HSE06+D3 predicts that Sc2Te2ClBr [Cm, no. 8] (remark: doubtful) has a mean electron mass of 1.34 m_e.
LAK predicts that Sn2Mg2STe3 [P4mm, no. 99] (remark: doubtful) has an extinction coefficient at 589 nm of 1.240.
MACE-MPA-0 (machine-learned potential) gives TaNb6 [I4/mmm] (+2.4% biaxial strain in the (001) plane) an energy relative to the unstrained cell of 13.04 meV/atom and a mean in-plane stress, positive in tension of 4.429 GPa.
evGW0@r²SCAN gives magnesium carbodiimide [R-3m, no. 166] (-3% axial strain along [0001] at fixed cross-section) a calculated band gap of 6.65 eV.
DFT-PBEsol gives Cu2B2S2TeSe [C2, no. 5] an energy of formation of -0.16 eV/atom.
DFT-PBEsol predicts that MAX-phase GaTi2C (-1.2% uniaxial strain parallel to [0001]) has a density of states within about 0.2 eV of the Fermi level of 0.337 states/eV per atom, an energy relative to the unstrained cell of 1.695 meV/atom and a uniaxial stress, positive in tension of -3.187 GPa.
DFT (LDA) gives Zn5HgS5Se [P3m1, no. 156] (-0.8% uniaxial strain parallel to [0001]) an energy relative to the unstrained cell of 0.536 meV/atom and a uniaxial stress, positive in tension of -0.973 GPa.
DFT-r2SCAN gives Hg3Mg2Te5 [I-4m2, no. 119] a volume of 34.8 Å³/atom.